[binary-encounter-Bethe (BEB) theory on Hartree-Fock orbitals with an ωB97M-V threshold] gaseous ZrCl4(PH3), name: tetrachloro(phosphine)zirconium (remark: not checked against measurements; Hartree-Fock's electronic state may differ from DFT's): total EI cross section (12 eV) = 0.211 Å², total EI cross section (15 eV) = 2.07 Å², total EI cross section (20 eV) = 7.23 Å², total EI cross section (30 eV) = 13.8 Å², total EI cross section (50 eV) = 19.0 Å², total EI cross section (70 eV) = 19.9 Å²
[binary-encounter-Bethe (BEB) theory on Hartree-Fock orbitals with an ωB97M-V threshold] gaseous CHClBr2, name: dibromochloromethane (remark: not checked against measurements): total EI cross section (12 eV) = 0.302 Å², total EI cross section (15 eV) = 2.09 Å², total EI cross section (20 eV) = 5.18 Å², total EI cross section (30 eV) = 9.21 Å², total EI cross section (50 eV) = 12.3 Å², total EI cross section (70 eV) = 12.7 Å²